{"formula": "Sr2CaAg6", "case": "(10-10) film, about 7 Å thick ({11-20} on the underlying hexagonal axes), with Cu for the outermost Ag", "xc": "r²SCAN", "remark": "doubtful: the k-mesh, or the interpolation on it, may be too coarse", "work function [eV]": 3.1}
{"formula": "Sc2Cu2Zn3", "sg": "C2/m", "case": "(100) surface, 12.5 Å film", "xc": "vdW-DF3-opt1", "work function [eV]": 3.7}
{"formula": "Ca6Pd5Ag", "case": "(010) film, about 15 Å thick ({110} on the underlying cubic axes), with Sr for the outermost Ca", "xc": "MS-PBEl", "work function [eV]": 2.2}
{"formula": "Cu4Mn3Ge2", "case": "thin (10-10)-oriented layer, approximately 12 Å thick, indexed in the unit cell of the ordered structure", "xc": "r²SCAN", "work function [eV]": 4.3}
{"formula": "IrMnCrSi", "sg": "F-43m, no. 216", "case": "(110) surface, 6.2 Å thick film", "xc": "PBEsol", "remark": "doubtful", "work function [eV]": 4.7}
{"formula": "NiCuTe", "case": "(001) film, about 12 Å thick (on the ordered crystal's own axes), with Ag for the outermost Cu", "xc": "HSE06", "work function [eV]": 4.3}
{"formula": "MoW2Ta2S10", "case": "Vac_{Ta}^{0} (site 1 of 2) in a sheet, 30-site supercell", "xc": "LDA", "work function [eV]": 6.0}
{"formula": "Ni4SrP2", "case": "thin (001)-oriented layer, thickness: approx. 9 Å, indexing: ordered cell, substitution: Ba for outermost Sr", "xc": "r²SCAN", "work function [eV]": 2.9}
{"formula": "Ga2PSb", "case": "(010) film, about 7 Å thick ({11-20} on the underlying hexagonal axes)", "xc": "PBEsol", "work function [eV]": 4.6}
{"formula": "Sn2S3", "case": "P_{S} (2-fold site) in a sheet, substituted fraction x = 1/18", "xc": "HSE06", "remark": "doubtful", "work function [eV]": 5.4}
{"formula": "Cr3Si4", "sg": "I4/mmm, no. 139", "case": "(110) surface, 8.5 Å thick film", "xc": "HSE06", "work function [eV]": 4.4}
{"formula": "Y2Cu2GeSn", "sg": "P3m1", "case": "(11-20) surface, 6.5 Å film", "xc": "r2SCAN+SOC", "work function [eV]": 4.1}
{"formula": "MoP", "sg": "I41md", "case": "(110) surface, 5.6 Å film", "xc": "r²SCAN", "work function [eV]": 4.4}
{"formula": "Mo3Ta2S10", "case": "2D form", "xc": "TASK", "work function [eV]": 5.9}
{"formula": "Cu2La2O5", "sg": "Pbam, no. 55", "case": "(100) surface, 8.1 Å thick film", "xc": "PBEsol", "work function [eV]": 3.4}
{"formula": "Hg2Yb", "case": "thin (11-20)-oriented layer, roughly 10 Å in thickness, outermost Hg sites occupied by Mg", "xc": "r²SCAN", "work function [eV]": 3.8}
{"formula": "Ga5Sr", "sg": "P6/mmm, no. 191", "case": "(10-10) surface, 11.8 Å thick film", "xc": "r²SCAN", "work function [eV]": 4.1}
{"formula": "Al3CuAg3", "sg": "I4mm, no. 107", "case": "(110) surface, 10.5 Å thick film", "xc": "SG4", "remark": "doubtful: the k-mesh, or the interpolation on it, may be too coarse", "work function [eV]": 4.4}
{"formula": "BaPdZn2", "sg": "Cmcm", "case": "(001) surface, 3.8 Å film", "xc": "LDA", "work function [eV]": 3.7}
{"formula": "TiNi5", "sg": "Cmmm", "case": "(010) surface, 5.3 Å film", "xc": "MS-PBEl", "work function [eV]": 4.4}
{"formula": "SnPtSc2", "case": "thin (110)-oriented layer, thickness: approx. 9 Å, indexing: ordered cell, substitution: Y for outermost Sc", "xc": "r²SCAN", "work function [eV]": 3.3}
{"formula": "Zn9Sc2Ca", "sg": "C2/m, no. 12", "case": "(100) surface, 12.8 Å thick film", "xc": "HISS", "work function [eV]": 3.9}
{"formula": "CaGe3", "case": "thin (101)-oriented layer, roughly 13 Å in thickness, outermost Ge sites occupied by Sn", "xc": "PBEsol", "work function [eV]": 4.1}
{"formula": "GaCu2RuSc4", "sg": "R-3m, no. 166", "case": "(10-10) surface, 6.6 Å thick film", "xc": "PBEsol", "work function [eV]": 3.5}
{"formula": "Ni3RhSe8", "sg": "P-3m1, no. 164", "case": "2D form, 1-layer", "xc": "r2SCAN-L", "work function [eV]": 5.4}
{"formula": "Ga3Ba2Si", "sg": "P-6m2, no. 187", "case": "(11-20) surface, 8.6 Å thick film", "xc": "PBEsol", "work function [eV]": 3.2}
{"formula": "MoVNb2", "sg": "Fm-3m, no. 225", "case": "(110) surface, 8.9 Å thick film", "xc": "HSE06", "work function [eV]": 4.6}
{"formula": "BaPdGa", "case": "(110) film, about 10 Å thick (on the ordered crystal's own axes)", "xc": "BEEF-vdW", "work function [eV]": 2.6}
{"formula": "AlAuTi", "sg": "P-6m2, no. 187", "case": "(11-20) surface, 8.7 Å thick film", "xc": "r2SCAN+SOC", "work function [eV]": 4.6}
{"formula": "Zn4AgSr5", "sg": "P4/mmm, no. 123", "case": "(110) surface, 10.7 Å thick film", "xc": "HSE06", "work function [eV]": 2.6}
{"formula": "PtAg2Cu4", "sg": "R3m", "case": "(11-20) surface, 4.1 Å film", "xc": "HSE06", "work function [eV]": 4.4}
{"formula": "Co3Cr", "sg": "P6_3/mmc, no. 194", "case": "(0001) surface, 3.9 Å thick film", "xc": "r²SCAN", "remark": "doubtful", "work function [eV]": 4.9}